Computed values

formula & space group & system & measured & method & theoretical band gap [eV] \\
\hline
ZrSnS$_3$Se & P3m1, #156 & - & - & HSE06@PBE & 1.16 \\
Ru$_2$Si & P6$_3$/mmc, #194 & at p = 3 GPa & - & PBE & 0.00 \\
BC$_2$O & Pmm2, #25 & at the lattice parameters of BC$_2$N & - & MS2 & 0.00 \\
SbTaS4 & P-6m2 & - & - & HSE06 & 0.00 \\
wurtzite GaN & P63mc & - & band gap 3.39 eV (2H, 300 K) & GW (G0W0 from PBE) & 2.92 \\
W$_2$Mo$_2$SeTe$_7$ & Pm, #6 & - & - & rev-vdW-DF2 & 0.74 \\
Zn3SSeTe & Imm2 & - & - & PBEsol & 1.04 \\
BaSrZr2O6 & P4/mmm & +2% biaxial strain in the (001) plane & - & HSE06@PBE & 4.96 \\
PtNi$_3$Ge$_4$ & Cmmm, #65 & at p = 4 GPa & - & PBE & 0.00 \\
MgCd$_4$Zn$_3$O$_8$ & Pm, #6 & -1.2% [001] uniaxial strain & - & r²SCAN & 0.70 \\
TlTe & I4/mcm, #140 & - & - & PBE & 0.00 \\
Ge$_3$Si$_5$C$_4$ & Pm, #6 & (100)-plane biaxial strain: +2.4% & - & PBE & 0.00 \\